DFT results

HSE06 (partly with r²SCAN force constants) + T-matrix and Boltzmann transport run on α-Al2O3, silicon at an interstitial site, q = +2, defect density 1×10²⁰ cm⁻³, without phonon-carrier scattering (remark: the same calculation in r2SCAN missed its lab check on dopants that give free carriers; the defect's scattering is probably a little low) finished: in-plane (⊥ c) lattice thermal conductivity at 300 K = 24.0 W/m-K, lattice thermal conductivity along the c axis at 300 K = 25.1 W/m-K